First-principles data

A neutral W vacancy (V_W) (site 1 of 2) in niobium tungsten molybdenum sulfide NbW₂MoS₈ in Pmm2, No. 25 (24-atom host supercell) was studied in MS-B86bl, where its average DOS within approximately ±0.4 eV of the Fermi level equals 0.538 states/eV per atom.

Within PBEsol+DMFT, Mo at the Cr position (Mo_Cr) in CrCo₂Ga Heusler alloy (1 out of 8) is found to have a largest long-lived d-shell local moment in the paramagnetic state of 2.611 μ_B and a max. instantaneous d moment of 3.079 μ_B.

A (112̄0) slab of BaCdOPo in P6₃mc, No. 186 (film thickness 8.9 Å) was studied in hybrid DFT (HSE06), where its IP equals 5.02 eV.

Within SCAN+rVV10, Hg at the Zn position (Hg_Zn) in Pt-Au-Zn compound PtAu₂Zn in P4mm, No. 99 (1 out of 8) is found to have an average DOS within approximately ±0.4 eV of the Fermi level of 0.305 states/eV per atom.

rutile IrO₂ was studied in DFT (r2SCAN), where its average DOS within approximately ±0.4 eV of the Fermi level equals 0.464 states/eV per atom, its Voigt–Reuss–Hill shear modulus equals 107.6 GPa, its Hill-averaged Young's modulus equals 288.3 GPa, its C11 equals 338.5 GPa, its C12 equals 281.3 GPa and its C13 equals 211.8 GPa.

ordered WGe₀.₅Si₁.₅ in Immm, No. 71 was studied in SevenNet-l3i5 (machine-learned potential), where its Voigt–Reuss–Hill shear modulus equals 95.48 GPa, its Hill-averaged Young's modulus equals 250.3 GPa, its Voigt-Reuss-Hill Poisson ratio ν_VRH equals 0.311, its isotropic aggregate VP equals 5.816 km s⁻¹, its vt (polycrystal) equals 3.049 km s⁻¹ and its θD from the mean sound velocity equals 419.9 K.

Within DFT (PBEsol), a (101̄0) slab of zirconium silicide Zr₂Si in P6̄2m, No. 189 (film thickness 6.3 Å) is found to have a work function of 3.79 eV.

A (001) slab of Au-In compound Au₅In₂ in C2/c, No. 15 (film thickness 3.8 Å) was studied in hybrid DFT (HSE06), where its work function equals 3.76 eV.